Computed values

formula	system	functional	remark	result
bixbyite-phase Y2O3 (111) surface after fluorination (3.1 × 10¹⁴ bridging F atoms/cm²)	F atom (in C5HF6O2; bonded to C, and to Y of the surface) of reacted hexafluoroacetylacetone (enol) (split into C5HF6O2 (on Y) and H (on O)), adsorbed at a surface density of 0.52 × 10¹⁴ per cm²	r²SCAN ΔSCF on r²SCAN+rVV10 geometries	its lab check passed, but had no case like this; other products may be lower	F 1s BE (vs. E_vac of the adsorbate-free surface, one-point calibration to experiment) 693.30 eV
clean (100) surface of TiN	F atom (bonded to Ta, and to Ti of the surface; one of 4 alike) of intact adsorbed TaF5, adsorbed at a surface density of 0.86 × 10¹⁴ per cm²	PBEsol ΔSCF on r²SCAN+rVV10 geometries	its lab check passed, but had no case like this	EB(F 1s) (EF = 0, calibrated to one experimental line) 685.80 eV
clean (110) surface of InP	F atom (in F3S, which has no bond to the surface; bonded to S; F-S 1.58 Å; one of 2 alike) of reacted SF6 (split into F3S (with no bond to the surface), 2 × F (on In) and F (on P)), adsorbed at a surface density of 0.68 × 10¹⁴ per cm²	PBEsol ΔSCF on r²SCAN+rVV10 geometries	its lab check passed, but had no case like this; other products may be lower; less sure, as electrons probably drifted into a level that the hole pulls down	F 1s BE (vs. E_vac of the adsorbate-free surface, one-point calibration to experiment) 692.71 eV
bare β-Ga2O3 (010) surface	F atom (in F5W; bonded to W, and to Ga of the surface; F-W 2.28 Å, F-surface Ga 1.84 Å) of reacted WF6 (split into F5W (on Ga and O) and F (on Ga)), adsorbed at a surface density of 0.73 × 10¹⁴ per cm²	r²SCAN ΔSCF on r²SCAN+rVV10 geometries	its lab check passed, but had no case like this; the surface is metastable, as it has a lower form; other products may be lower	F 1s BE (vs. E_vac of the adsorbate-free surface, one-point calibration to experiment) 690.88 eV
a-HfO2 with OH coverage of 6.7 nm⁻²	F atom (bonded to S; F-S 1.57 Å; one of 2 alike) of intact adsorbed SF4, adsorbed at a surface density of 0.84 × 10¹⁴ per cm²	r²SCAN ΔSCF on r²SCAN+rVV10 geometries	its lab check passed, but had no case like this; one small patch, and a learned potential made the glass; less sure, as electrons probably drifted into a level that the hole pulls down	F 1s BE (vs. E_vac of the adsorbate-free surface, one-point calibration to experiment) 692.96 eV
Ge(100)-(2×1), with one OH and one H on each dimer, and every OH on the same side of the row	F atom (bonded to Ge of the surface; F-surface Ge 1.80 Å) of reacted ClF3 (split into ClF (with no bond to the surface) and 2 × F (on Ge)), coverage 0.78 per nm²	PBEsol ΔSCF on r²SCAN+rVV10 geometries	other products may be lower	F 1s BE (vs. E_vac of the adsorbate-free surface, one-point calibration to experiment) 689.33 eV
CH3-terminated Si(111) (one CH3 per surface Si atom)	F atom (bonded to C of the surface) of reacted ClF3 (split into ClF (with no bond to the surface), CH3F (with CH3 from the slab, with no bond to the surface) and F (on Si)), adsorbed at a surface density of 0.87 × 10¹⁴ per cm²	PBEsol ΔSCF on r²SCAN+rVV10 geometries	other products may be lower; less sure, as electrons probably drifted into a level that the hole pulls down	F 1s BE (vs. E_vac of the adsorbate-free surface, one-point calibration to experiment) 691.55 eV
bare Cu(100)	F atom (bonded to 2 Cu of the surface; one of 2 alike) of reacted F2 (split into 2 × F (on Cu)), coverage 0.99 per nm²	RPBE ΔSCF on r²SCAN+rVV10 geometries	its lab check passed, but had no case like this; other products may be lower	EB(F 1s) (EF = 0, calibrated to one experimental line) 682.83 eV
a-Al2O3 on a-InGaZnO4	added F atom (bonded to 1 Zn at 2.02 Å and 1 In at 2.12 Å with an angle of 100°; 6.0 Å into the amorphous InGaZnO4 from the interface) at an O vacancy with added F (charge +1; 6.0 Å into the amorphous InGaZnO4 from the interface) in a stack	HSE06 ΔSCF	atoms' shifts narrowly missed their lab check; one small model of the interface; includes a wider rearrangement of the stack	F 1s core level to amorphous InGaZnO4 VBM energy separation (calibrated to one measured peak) 682.44 eV
clean (100) surface of MgO	F atom (bonded to Mg of the surface; one of 2 alike) of reacted NF3 (split into FN (on Mg and O) and 2 × F (on Mg)), adsorbed at a surface density of 0.71 × 10¹⁴ per cm²	HSE06 ΔSCF on r²SCAN+rVV10 geometries	its lab check passed, but had no case like this; other products may be lower; less sure, as electrons probably drifted into a level that the hole pulls down	F 1s BE (vs. E_vac of the adsorbate-free surface, one-point calibration to experiment) 686.74 eV
fluorinated wurtzite ZnO(10-10) with 11.9 F per nm²	F atom (bonded to 2 Zn of the surface) of reacted F2 (split into 2 × F (on Zn)), adsorbed at a surface density of 0.75 × 10¹⁴ per cm²	PBEsol ΔSCF on r²SCAN+rVV10 geometries	its lab check passed, but had no case like this; the surface is metastable, as it has a lower form; other products may be lower	F 1s BE (vs. E_vac of the adsorbate-free surface, one-point calibration to experiment) 691.21 eV
bare CoSi2(111), ending in a Si-Co-Si trilayer	F atom (bonded to Mo; 3.7 Å above the adsorbate-free surface's top heavy atom; one of 2 alike) of intact adsorbed MoF6, coverage 0.91 per nm²	RPBE ΔSCF on r²SCAN+rVV10 geometries	its lab check passed, but had no case like this; partly dissociated, with a bond stretched by over 18%; at best metastable, as a reacted form is lower	EB(F 1s) (EF = 0, calibrated to one experimental line) 683.60 eV
bare, distorted (100) surface of cubic TaN	F atom (bonded to W, and to Ta of the surface; F-W 2.02 Å, F-surface Ta 2.33 Å) of intact adsorbed WF6, adsorbed at a surface density of 0.65 × 10¹⁴ per cm²	RPBE ΔSCF on r²SCAN+rVV10 geometries	its lab check passed, but had no case like this; the thin slab distorts; the surface is metastable, as it has a lower form; a lower magnetic state wasn't used; the slab is probably too thin, so it may be 0.4 eV off; a bond of the surface opens	EB(F 1s) (EF = 0, calibrated to one experimental line) 684.32 eV